DFT results

Within DFT-HSE06, P₄Se₇Si (space group P3̄m1) (remark: doubtful) is found to have a theoretical smallest direct gap of 0.332 eV.

Mg5TeSe4 (space group Immm) (-1% biaxial strain in the (100) plane) was studied in CHGNet 0.3.0 (machine-learned potential), where its volume equals 21.8 Å³/atom.

Within DFT-r2SCAN, AsSbZn (space group P3m1) (-4.5% biaxial strain in the (0001) plane, other dimensions held) is found to have a mean distance to the nearest neighbour of 2.628 Å, a shortest distance from Sb to its first shell of neighbours of 2.777 Å and a longest distance from Sb to its first shell of neighbours of 2.797 Å.

Within DFT-PBEsol, W3VCrN5 (space group R3m) (at 3 GPa) (remark: not the ground state) is found to have a volume of 9.3 Å³/atom.

GaInSSe (space group P3m1) was studied in DFT (LDA), where its elastic constant C33 equals 34.60 GPa, its elastic constant C44 equals 14.58 GPa and its Poisson's ratio (Hill average) equals 0.259.

NiO2 (space group I41/amd) was studied in r2SCAN+rVV10, where its density equals 5.152 g/cm³, its mean distance to the nearest neighbour equals 1.828 Å, its lattice constant a equals 3.647 Å, its lattice constant c equals 8.792 Å and its shortest distance from Ni to another atom equals 1.828 Å.

Within DFT-HSE06, GeNO₂Sc (space group I2₁2₁2₁) is found to have a theoretical smallest direct gap of 3.505 eV and a hole mass (harmonic mean over directions) of 1.217 m_e.

IrNi5 (space group P-62m) (at 16 GPa) was studied in DFT-HSE06, where its theoretical band gap equals 0.00 eV.

Within MACE-MPA-0 (machine-learned potential), Pd5Cu (space group P4/mmm) is found to have an elastic constant C44 of 78.14 GPa, a Poisson's ratio (Hill average) of 0.345, a longitudinal speed of sound in a polycrystal of 4.307 km/s, a transverse speed of sound in a polycrystal of 2.094 km/s and an elastic Debye temperature of 284.3 K.

Within r2SCAN+D3(BJ), NbSeSi (space group P4/nmm) (-1.6% biaxial strain in the (001) plane) is found to have a lattice constant a of 3.363 Å, a lattice constant c of 9.471 Å, a density of 6.198 g/cm³, a mean distance to the nearest neighbour of 2.561 Å, a shortest distance from Se to its first shell of neighbours of 2.688 Å and a longest distance from Se to its first shell of neighbours of 2.688 Å.

Within DFT (LDA), H₂O₃V (space group C2/c) (no spin) is found to have a theoretical band gap of 0.00 eV.

Within DFT-PBEsol, a two-dimensional (2D) nanosheet of chromium disulfide (remark: not the ground state) is found to have a magnetic moment of 0.68 μB/atom.

SrCu2Se4 (space group I41/a) (+3.6% biaxial strain in the (001) plane) was studied in optPBE-vdW, where its energy relative to the unstrained cell equals 8.022 meV/atom and its mean in-plane stress, positive in tension equals 1.439 GPa.

Within DFT (LDA), Ag₃InO₈P₂ (space group C2/m) (+1.5% biaxial strain in the (001) plane) is found to have a hole mass (harmonic mean over directions) of 2.333 m_e.

WNi7 (space group Fm-3m) (+2.4% uniaxial strain along [111], other dimensions held) was studied in DFT-r2SCAN, where its density of states within about 0.2 eV of the Fermi level equals 0.863 states/eV per atom and its spin polarisation near the Fermi level equals -43.29 %.

Within DFT-r2SCAN, HfRu₂Ti₂V₂Zr (space group P4̄m2) is found to have a lattice constant a of 4.536 Å, a lattice constant c of 6.426 Å, a density of 8.410 g/cm³ and a mean distance to the nearest neighbour of 2.765 Å.